First-principles data

HSE06 gives an O atom (bonded to 4 Al at 1.81 to 2.13 Å; 2.3 Å from the defect's centre; 5.0 Å into the amorphous Al2O3 from the interface at the Si face (0001) of 4H-SiC) at an O vacancy (charge 0; 5.3 Å into the amorphous Al2O3 from the interface at the C face (000-1) of 4H-SiC) in a stack of 4H-SiC(0001) with an overlayer of Al2O3 (remark: one small model of the interface) an intrinsic-atomic-orbital (IAO) charge of O (ground state) of -0.86 e.
HSE06 predicts that an O atom (bonded to 2 Si at 1.59 to 1.70 Å with an angle of 163°; 2.4 Å from the defect's centre; 0.4 Å into the Si0.75Ge0.25 from the interface) at a Ge vacancy (charge -1; spin moment 1 μB; 2.1 Å into the Si0.75Ge0.25 from the interface) in a stack of Si0.75Ge0.25(001)/SiO2 heterostructure with the Si0.75Ge0.25 epitaxially strained to Si (remark: one small model of the interface; the alloy is an ordered stand-in) has an intrinsic-atomic-orbital (IAO) charge of O (ground state) of -0.94 e.
HSE06 predicts that an O atom (bonded to 4 Ga at 1.90 to 2.19 Å; 4.8 Å from the defect's centre; 3.5 Å into the β-Ga2O3 from the interface) at an O vacancy (charge +2; 3.1 Å into the β-Ga2O3 from the interface) in a stack of amorphous Al2O3 on β-Ga2O3(-201) (remark: one small model of the interface; the glass has partly ordered) has an intrinsic-atomic-orbital (IAO) charge of O (ground state) of -0.76 e.
HSE06 predicts that an O atom (bonded to 1 Si at 1.62 Å and 1 Ga at 1.82 Å with an angle of 130°; 0.5 Å into the amorphous SiO2 from the interface) in a stack of amorphous SiO2 on (001) β-Ga2O3 (remark: one small model of the interface) has an intrinsic-atomic-orbital (IAO) charge of O (ground state) of -0.86 e.
HSE06 predicts that an O atom (bonded to 2 Zn at 1.92 to 2.12 Å and 1 In at 2.12 Å; 5.1 Å from the defect's centre; 2.5 Å into the amorphous InGaZn4O7 from the interface) at N on O's site with added H (charge 0; 6.8 Å into the amorphous InGaZn4O7 from the interface) in a stack of HfO2 on InGaZn4O7 (both amorphous) (remark: one small model of the interface) has an intrinsic-atomic-orbital (IAO) charge of O (ground state) of -1.10 e.
HSE06 predicts that an O atom (bonded to 3 Hf at 2.04 to 2.16 Å; 2.2 Å from the defect's centre; 4.5 Å into the amorphous HfO2 from the SiO2/HfO2 interface nearest the channel's lower face) at an O vacancy (charge 0; 4.5 Å into the amorphous HfO2 from the SiO2/HfO2 interface nearest the channel's upper face) in a stack of HfO2/SiO2 bilayer on (001) silicon (remark: one small model of the interface) has an intrinsic-atomic-orbital (IAO) charge of O (ground state) of -0.77 e.
HSE06 gives an O atom (bonded to 3 Si at 1.73 to 1.84 Å; 4.6 Å from the defect's centre; 0.7 Å into the amorphous Si4O5N2 from the interface) at an O vacancy (charge +1; spin moment 1 μB; 4.7 Å into the amorphous Si4O5N2 from the interface) in a stack of Si4O5N2 on Si(001) (remark: one small model of the interface; atoms move off their sites; a bond of the stack has broken) an intrinsic-atomic-orbital (IAO) charge of O (ground state) of -0.83 e.